Calculated properties

amorphous indium gallium zinc oxide with an atomic ratio of In:Ga:Zn = 3:1:1, O atom (bonded to 1 In, 1 Ga and 2 Zn; 2.54 Å from the defect) at an O vacancy with one H 3.9 Å away (charge +1; as H on metal; the missing O was bonded to 1 In and 3 Zn; the metals nearest to the vacant site are Zn at 2.0 Å, Zn at 2.1 Å, Zn at 2.4 Å, In at 2.5 Å and In at 3.0 Å); DFT (r2SCAN) (remark: not checked against measurements; a learned potential made the glass; without the cell's charged background, about 0.2 eV higher per unit of positive charge; with the core hole its sign may differ); O 1s XPS binding energy shift (initial-state approximation) referenced to the mean of all O sites in the defect-free film 0.12 eV; O 1s binding energy shift without final-state effects, relative to the same atom in the absence of the defect 0.34 eV
one boron atom introduced into the amorphous Ti35Al15N50 structure, in one cell, at the most stable site, with nearby atoms N 1.44, Ti 2.06, Al 2.19, Ti 2.19, Ti 2.24, Ti 2.38 Å away, without zero-point energy; RPBE on rescaled r²SCAN geometries (remark: not checked against measurements; a site's energy may be too low, if the glass itself settled; a cell of the glass isn't fully settled; a most stable site has a host atom moved to another place, and a lower one may have been missed; a learned potential made the glass); solution energy per solute atom at the energetically preferred site, with respect to α-rhombohedral boron -0.64 eV
Si0.5Ge0.5(100)(2×1) with one H at each end of every dimer, after taking up 4.9 × 10¹⁴ HF/cm², recoil ejection of H from the surface, single trajectory, H bonded to 1 surface Ge atom and 0.91 Å lower than the highest atom, given 3.967 eV of kinetic energy along the outward normal, 1.22 nm² supercell, T = 0 K; r²SCAN molecular dynamics; normal kinetic energy of the H atom at 2 fs 3.33 eV; normal kinetic energy of the H atom at 4.31 fs 2.06 eV; normal kinetic energy of the H atom at 7.27 fs 0.99 eV; normal kinetic energy of the H atom at 11.77 fs 0.47 eV; normal kinetic energy of the H atom at 17.25 fs 0.27 eV
ScCp2Cl adsorbed on Al/Sc-terminated Al3Sc(111) precovered with 6.9 CH3 per nm², 2.03 nm² surface supercell; RPBE//rev-vdW-DF2 (remark: the same calculation in rev-vdW-DF2 missed its lab check on clean surfaces; it binds differently on the clean surface); change in adsorption energy relative to the clean surface (positive = weaker binding) 0.69 eV
Al–As bond cleavage in Al(OH)2(H2O)-AsH2 (a cluster model of AlAs) by HBr in aqueous solution, microsolvated by 3 additional waters, etchant at 1 mol L⁻¹ with its components already associated, alternative to the lowest-energy path found, new group first adds to the metal; ωB97M-V/C-PCM//B3LYP-D4 (remark: this method missed its lab check; the metal has fewer neighbors than in many solids, so may react far more easily than its film; the metal may hold too few waters; ωB97M-V's barriers on metals are below measured ones); ΔG‡ at 25 °C (maximum rise in G from the reactants or any prior minimum) 62.0 kJ mol⁻¹
clean Re(0001), reaction H2 → H* + H* (dissociative adsorption), surface cell area 1.05 nm²; r²SCAN+rVV10; ΔZPE‡ (transition state minus adsorbed state) -0.09 eV; ZPE contribution to the saddle-point energy relative to the separated reactants -0.01 eV; zero-point energy correction to the adsorption energy before reaction 0.09 eV; ΔZPE of reaction (separated reactants → product) 0.10 eV
tetragonal (P4mm) PbZr0.5Ti0.5O3(001) sandwiched between short-circuited Ni(001) electrodes, 16 cation planes thick, ending in (Zr,Ti)O2 below and PbO above, ordered alloy, fcc Ni strained to fit the film, single domain, polarized away from the top interface, planes counted from the interface that the polarization points away from; r²SCAN+rVV10 (remark: not checked against measurements; an interface reacted); cation–anion polar displacement along the film normal in cation plane 7 0.41 Å; cation–anion polar displacement along the film normal in cation plane 8 0.31 Å; cation–anion polar displacement along the film normal in cation plane 9 0.41 Å; cation–anion polar displacement along the film normal in cation plane 10 0.31 Å; cation–anion polar displacement along the film normal in cation plane 11 0.41 Å; cation–anion polar displacement along the film normal in cation plane 12 0.31 Å
α-cristobalite SiO2(101) surface with 4.9 single silanol groups per nm², band of the bend of OH bonded to Si (mixed with the motion of the slab's own bonds; Si-O stretch of OH bonded to Si; 2 modes per cell) at the reacting site before the step O-HfCl3* + H2O → O-HfCl2(OH)* + HCl (earlier: HfCl4 binds at O-H and loses Cl as HCl), 1.6 nm² supercell; r²SCAN+rVV10 (remark: not checked against measurements; less sure, as it couples to atoms that were held); absolute IR intensity A per cell (E-field perpendicular to the surface) 140 km/mol
amorphous In-Ga oxide (In:Ga = 1:5), O atom (bonded to 1 In and 2 Ga; 3.76 Å from the defect) at an O vacancy holding one H (charge -1; as H on metal; the missing O was bonded to 1 In and 2 Ga; nearest metals Ga at 1.3 Å, Ga at 1.8 Å, In at 2.4 Å, Ga at 3.1 Å and Ga at 3.6 Å); DFT (r2SCAN) (remark: such values missed their lab check; a learned potential made the glass; the structure isn't a minimum in HSE06; it may ionize in a larger cell; metals trap two of the electrons, and in HSE06 such forms are almost never as stable as charge +1); electric quadrupole coupling constant C_Q of the O-17 nucleus 4.47 MHz; EFG tensor asymmetry 0.78
amorphous indium gallium zinc oxide with an atomic ratio of In:Ga:Zn = 1:3:2, Ga atom (bonded to 4 O; 3.27 Å from the defect) at an O vacancy (charge +2; the missing O was bonded to 1 In, 2 Ga and 1 Zn; nearest metals In at 2.0 Å, Ga at 2.3 Å, Zn at 2.4 Å, Ga at 2.4 Å and In at 2.7 Å); DFT (r2SCAN) (remark: such values missed their lab check; a learned potential made the glass; includes a lasting rearrangement of the glass); C_Q(⁷¹Ga) -9.9 MHz; EFG tensor asymmetry 0.58
Ca-Sn co-doped wurtzite AlN with 25% Ca and 25% Sn on the cation sites, fully relaxed Al24Ca12Sn12N48 supercell, one special quasi-random structure; r²SCAN+rVV10; effective coordination number around N 3.3; mean interatomic distance from N to its bonded neighbors 1.978 Å
isolated Bi atom adsorbed at the B-type ledge of Pt(111) (triangular microfacet geometry); transition-state theory on RPBE with PBEsol's prefactor (remark: the same calculation in r2SCAN+rVV10 missed its lab check on barriers; the program warned about an electronic state); step-edge diffusion hop rate per path along the lower side of the step at 25 °C 5000 s⁻¹; step-edge diffusion hop rate per path along the lower side of the step at 100 °C 240000 s⁻¹; step-edge diffusion hop rate per path along the lower side of the step at 250 °C 1.9e+07 s⁻¹; step-edge diffusion hop rate per path along the lower side of the step at 400 °C 2.2e+08 s⁻¹
baddeleyite-type HfO2, nearest-neighbor Nb(Hf)–Si(Hf) pair, charge -2, spin 1/2, about C1 symmetry, nucleus: O with 1 Si at 1.65 Å, 1 Hf at 2.11 Å and 1 Nb at 2.16 Å, 2.16 Å from the atom with the most spin; r²SCAN on HSE06 geometries (remark: may be spin-contaminated; in a test radical the isotropic part was over 25% off the all-electron value); ¹⁷O hyperfine coupling (A_xx + A_yy + A_zz)/3 48.2 MHz; ¹⁷O anisotropic HFCC A_aniso (A∥ = A_iso + 2A_aniso) 11.1 MHz
amorphous indium gallium zinc oxide with an atomic ratio of In:Ga:Zn = 1:4:1, O atom (bonded to 1 In and 2 Ga; 3.18 Å from the defect) at an O vacancy (charge 0; the missing O was bonded to 2 Ga and 1 Zn; nearest metals Zn at 1.3 Å, Ga at 1.5 Å, Ga at 2.9 Å, Ga at 3.2 Å and Ga at 3.3 Å); DFT (r2SCAN) (remark: not checked against measurements; a learned potential made the glass; with the core hole its sign may differ); O 1s XPS binding energy shift (initial-state approximation) referenced to the mean of all O sites in the defect-free film 0.14 eV; O 1s binding energy shift without final-state effects, relative to the same atom in the absence of the defect -0.46 eV
individual Zr atom on the (110) surface of Ta; transition-state theory on r²SCAN+rVV10 (remark: this method missed its lab check on barriers); jump rate per path along the easiest diffusion direction at 25 °C 3.5e+08 s⁻¹; jump rate per path along the easiest diffusion direction at 100 °C 2e+09 s⁻¹; jump rate per path along the easiest diffusion direction at 250 °C 1.5e+10 s⁻¹; jump rate per path along the easiest diffusion direction at 400 °C 4.4e+10 s⁻¹
α-Al2O3, nearest-neighbor Zn(Al)–H(i) pair, net magnetization 2 μB (q = +2), 1 μB (q = +1); DD-r²SCAN (remark: it has rearranged away from the named sites); charge-state transition level (2+/+) referenced to the VBM 1.50 eV; charge-state transition level (2+/+) under the CBM 8.65 eV
TaB2 (P6/mmm, no. 191), C(i) center, CH4/H2 atmosphere at 1 bar per gas, in the absence of compound formation; PBEsol on rescaled r²SCAN geometries (remark: not checked against measurements; the real crystal is probably full of vacancies, unlike this ideal one); log₁₀ c_eq (dissolved C atoms per host atom, T = 100 °C) -84.7; log₁₀ c_eq (dissolved C atoms per host atom, T = 400 °C) -44.6; log₁₀ c_eq (dissolved C atoms per host atom, T = 800 °C) -25.8
reaction Ru(dmpd)2(g) + 1/2 CH3OH(g) → Ru(s) + 2 Hdmpd(g) + 1/2 CO(g), Hdmpd: 2,4-dimethyl-1,3-pentadiene, dmpd: 2,4-dimethylpentadienyl; CCSD(T) with measured sublimation enthalpies; reaction enthalpy at 298 K -0.47 eV
RuSi (Pm-3m, no. 221), germanium diffusion by exchange with a vacancy, Si-substitutional, in a pair with V_Si, rich limits at Δμ_i = 0 or zero vacancy formation energy, whichever is reached first, without other compounds; DFT (r2SCAN) (remark: this method missed its lab check; diffusion in real samples may be far faster); activation energy of diffusion with equilibrium vacancies, Ru-rich 1.83 eV; activation energy of diffusion with equilibrium vacancies, Si-rich 2.10 eV
Y–Ge co-doped polar o-phase HfO2 (Pca2_1) with Y on 12.5% and Ge on 6.25% of cation sites, compensated by vacancies on 3.12% of O sites, fully relaxed (zero stress), one Hf26Y4Ge2O62 SQS realization, single ferroelectric domain, Voigt axes 1 ∥ long lattice vector and 3 ∥ P counted from fluorite; hybrid DFT (HSE06) (remark: not checked against measurements); d31 -3.1 pm/V; d32 -1.1 pm/V; d15 0.4 pm/V; d24 10.2 pm/V
beta-Si3N4 (P6_3/m, no. 176), nearest-neighbor O(N)–Vac(N) pair, on N bonded to 3 Si at 1.73 Å on average and N bonded to 3 Si at 1.74 Å on average, magnetization 1 μB per cell at charge -1 and 0 μB per cell at charge -2; HISS (remark: from an extrapolated curve; such barriers missed their lab check, and real ones can be far lower); classical electron trapping barrier from configuration-coordinate potential energy curves, defect charge -1 before capture 0.33 eV
AlN(0001), with three F for every four top Al atoms, C atom (in CH3; bonded to 3 H, and to Al of the surface) of reacted InMe3 (split into C2H6In (on Al and F) and CH3 (on Al)), coverage 1.00 per nm²; HSE06 ΔSCF on r²SCAN+rVV10 geometries (remark: not checked against measurements; the slab has an unscreened polarization field; other products may be lower); C 1s BE shift relative to C coordinated to 3 H and one In in trimethylindium (TMI) vapor -0.73 eV
monoclinic ZrO2 (P21/c), Cl on O's site next to interstitial F, charge -1, spin 1/2, on the O site with 3 Zr at a mean 2.09 Å, about C1 symmetry, nucleus: Zr with 7 O at 2.05 to 2.28 Å, 5.63 Å from the atom with the most spin; PBEsol on HSE06 geometries (remark: not checked against measurements); e²qQ/h (⁹¹Zr) -23.1 MHz
amorphous indium gallium zinc oxide with an atomic ratio of In:Ga:Zn = 1:2:1, Ga atom (bonded to 4 O; 3.93 Å from the defect) at an O vacancy with one H 3.3 Å away (charge -1; as H on metal; the missing O was bonded to 2 Ga and 1 Zn; the metals nearest to the vacant site are In at 1.5 Å, Ga at 1.8 Å, Zn at 2.1 Å, In at 3.2 Å and Ga at 3.3 Å); DFT (r2SCAN) (remark: such values missed their lab check; a learned potential made the glass; metals trap two of the electrons, and in HSE06 such forms are almost never as stable as charge +1; the sign means little, as η is near 1); C_Q(⁷¹Ga) -11.7 MHz; EFG tensor asymmetry 0.97
dissociation of adsorbed SiH4 into adsorbed SiH3 and H on the Cl-covered, Si-terminated NiSi2(111) surface (9.5 Cl nm⁻²), 1.15 nm² surface supercell; RPBE//rev-vdW-DF2 (remark: the surface itself rearranges; the layer rearranges into a higher form than its reference, and a lower one may exist); activation barrier relative to the adsorbed reactant 2.41 eV; activation energy of the reverse reaction from the separately adsorbed products 1.00 eV; transition-state energy referenced to the vapour-phase reactant 2.50 eV; change in apparent activation energy relative to the clean surface, both measured from the gas phase 1.45 eV
cubic GaP, nearest-neighbor Cd(Ga)–Vac(P) pair, charge +1, spin 1/2, about Cs symmetry, nucleus: Ga with 3 P at 2.32 Å, with the most spin, mean of 2 alike; PBEsol on HSE06 geometries (remark: this charge is never the stable one); integrated spin magnetization in the atom's Voronoi volume 0.173 electrons
an extra Mo atom in amorphous TeO2, charge +4, Fermi level at mid-gap, mean over cells' lowest sites; r²SCAN+rVV10 on r²SCAN geometries (remark: not checked against measurements; a learned potential made the glass); formation energy in the Mo-rich limit (bulk Mo reference) -1.03 eV; solution energy relative to a free Mo atom -7.02 eV
O vacancy with added H near the interface of monoclinic HfO2(001) on amorphous SiO2, d = 0.2 Å from interface 1 into m-HfO2; DFT (r2SCAN) (remark: one site in one model; the defect moves or rebonds away from this site; the passivant doesn't stay bonded at the defect; includes a wider rearrangement of the stack; its depth differs with its charge; not checked against measurements); energy required to remove the H atom to a free neutral atom at fixed defect charge +2 1.20 eV; binding energy (positive if bound) relative to a free H atom (Fermi level at the VBM of monoclinic HfO2) 5.07 eV; binding energy (positive if bound) relative to a free H atom (Fermi level at mid-gap of monoclinic HfO2) 2.78 eV
TiC (Fm-3m, no. 225), lanthanum diffusion by exchange with a vacancy, Ti-substitutional, in a pair with V_Ti, rich limits at Δμ_i = 0 or zero vacancy formation energy, whichever is reached first, without other compounds; PBEsol on r²SCAN geometries (remark: the same calculation in r2SCAN missed its lab check; a lower path may be missing; diffusion in real samples may be far faster); activation energy of diffusion with equilibrium vacancies, Ti-rich 6.54 eV; activation energy of diffusion with equilibrium vacancies, C-rich 5.87 eV
wurtzite GaN (P6_3mc, no. 186), nearest-neighbor Sc(Ga)–Vac(Ga) pair, charge -1, spin 1, about Cs symmetry, nucleus: Sc with 4 N at 1.97 to 2.16 Å, part of the defect, 4.56 Å from the atom with the most spin; hybrid DFT (HSE06); integrated spin magnetization in the atom's Voronoi volume 0.003 electrons; N_p↑ − N_p↓ in the atom's PAW sphere 0.001 electrons; integrated d spin density inside the atomic PAW sphere 0.002 electrons
ligand redistribution HfF4(g) + SiCl4(g) → HfClF3(g) + SiCl3F(g); transition-state theory with Eckart tunneling on ωB97M-V//ωB97X-D3(BJ) (remark: not checked against measurements; part of the path wasn't followed, so the barrier may be higher); log10 k_HPL at 100 °C (k in cm³/molecule/s) -20.6; log10 k_HPL at 200 °C (k in cm³/molecule/s) -19.3; log10 k_HPL at 300 °C (k in cm³/molecule/s) -18.5; log10 k_HPL at 400 °C (k in cm³/molecule/s) -17.8
CO loss from adsorbed Rh(hfac)(CO)2, Rh(hfac)(CO)2* → Rh(hfac)(CO)* + CO*, on Rh(111) at an Si precoverage of 10.2 nm⁻², 1.57 nm² cell, hfac: hexafluoroacetylacetonate; harmonic transition-state theory on optB88-vdW//rev-vdW-DF2 (remark: the same calculation in rev-vdW-DF2 missed its lab check on clean surfaces' barriers; the barrier may be too high, as the path starts above the reactants' lowest state; may be too fast, as any rise to the separated fragments isn't counted); log10 of the reaction probability per gas-surface collision at 300 °C 0.0